- trigonal TlPd2S3 (P-3m1, No. 164): r2SCAN conduction-band effective mass parallel to the ab plane 0.52 m0, effective mass of electrons along the crystallographic c axis 0.43 m0
- CsLiB2Br8 (R-3): r2SCAN+rVV10 conduction-band effective mass parallel to the ab plane 1.1 m0, effective mass of electrons along the crystallographic c axis 26 m0
- CaMnSi (P4/nmm): r2SCAN conduction-band effective mass parallel to the ab plane 0.44 m0, effective mass of electrons along the crystallographic c axis 2.8 m0
- CsGdZnTe2Se (Cmcm): r2SCAN+rVV10 electron effective mass along [100] 0.36 m0, effective mass of electrons along the crystallographic c axis 0.77 m0, me* along b 3.4 m0
- Rb2AgCdCl5 (Cmc21): r2SCAN+rVV10 electron effective mass along [100] 0.40 m0, me* along b 0.46 m0, effective mass of electrons along the crystallographic c axis 0.51 m0
- monoclinic CrGeS3 (P21/m, No. 11): r2SCAN+rVV10 me* along b 1.8 m0, electron eff. mass (6° off the (100) normal) 2.9 m0, electron effective mass in a direction tilted 6 degrees from the c axis 11 m0
- tetragonal Cs2BaSnO4 (I-4, No. 82): r2SCAN+rVV10 conduction-band effective mass parallel to the ab plane 0.43 m0, effective mass of electrons along the crystallographic c axis 0.42 m0
- tetragonal Fr2SnBrCl5 (I4mm, No. 107): r2SCAN+rVV10 conduction-band effective mass parallel to the ab plane 0.60 m0, effective mass of electrons along the crystallographic c axis 0.50 m0
- wurtz-stannite Ag2ZnSiS4: r2SCAN electron effective mass along [100] 0.23 m0, effective mass of electrons along the crystallographic c axis 0.24 m0, me* along b 0.25 m0
- monoclinic BaTc2O8 (C2/m, No. 12): r2SCAN electron effective mass at 7° from [101] 2.1 m0, electron effective mass at 8° from [10−1] 3.1 m0, me* along b 17 m0
- orthorhombic LaNbO4 (Cmc21, No. 36): r2SCAN electron effective mass along [100] 0.89 m0, effective mass of electrons along the crystallographic c axis 2.5 m0, me* along b 3.5 m0
- Rb3Np2PuS6 (C2/m): r2SCAN+rVV10 me* along b 2.1 m0, electron effective mass along [100] 4.3 m0, electron effective mass perpendicular to the ab plane 46 m0
- orthorhombic K2VBr2F4 (Fmmm, No. 69): r2SCAN+U electron effective mass along [100] 30 m0, effective mass of electrons along the crystallographic c axis 31 m0
- Cs3Cu2I5 (Pnma): r2SCAN+rVV10 me* along b 0.28 m0, effective mass of electrons along the crystallographic c axis 0.37 m0, electron effective mass along [100] 0.40 m0
- LaCuMgTe3 (P21/m): r2SCAN+rVV10 conduction-band effective mass at 4° from the a axis 0.28 m0, me* along b 0.42 m0, electron effective mass along a direction 4° from the reciprocal axis c* 1.1 m0
- monoclinic Ba5Si2N6 (C2/c, No. 15): r2SCAN electron effective mass at 10° from [10−1] 0.54 m0, me* along b 0.65 m0, electron effective mass at 7° from [101] 0.70 m0
- monoclinic AlAmTaO5 (C2/c, No. 15): r2SCAN electron effective mass in a direction tilted 10 degrees from the c axis 0.52 m0, me* along b 3.1 m0, electron eff. mass (10° off the (100) normal) 3.2 m0
- triclinic Li3FeRhO5 (P-1, No. 2): r2SCAN+U conduction-band effective mass at 7° from the a axis 11 m0, electron effective mass at 20° from [111] 19 m0
- orthorhombic Na3MnH7 (Fmm2, No. 42): r2SCAN effective mass of electrons along the crystallographic c axis 1.2 m0, me* along b 1.3 m0
- rhombohedral Rb3Y3SnS8 (R-3m, No. 166): r2SCAN+rVV10 conduction-band effective mass parallel to the ab plane 0.28 m0, effective mass of electrons along the crystallographic c axis 1.5 m0
- monoclinic BaAg2IrF8 (P2/m, No. 10): r2SCAN electron eff. mass (11° off the (100) normal) 19 m0, electron effective mass in a direction tilted 11 degrees from the c axis 28 m0
- trigonal CsTlTiCl6 (P312, No. 149): r2SCAN+rVV10 conduction-band effective mass parallel to the ab plane 20 m0, effective mass of electrons along the crystallographic c axis 18 m0
- triclinic C16H13NO4S (P-1, No. 2): r2SCAN+rVV10 effective electron mass at 9° to the b* axis 1.7 m0, conduction-band effective mass at 6° from the a axis 6.0 m0
- orthorhombic KCuPdO2 (Imma, No. 74): r2SCAN electron effective mass along [100] 1.1 m0, me* along b 1.9 m0, effective mass of electrons along the crystallographic c axis 42 m0